First-principles data

Q: What does r2SCAN give for a neutral Sn-on-Ge antisite in SnGe (P63mc) (36-atom cell)?
A: The electronic density of states near the Fermi level (within about 0.4 eV) is 0.046 states/eV per atom.

Q: What does rVV10 give for Sn2PtS3Se3 (Cm)?
A: The volume per atom is 24 A^3/atom.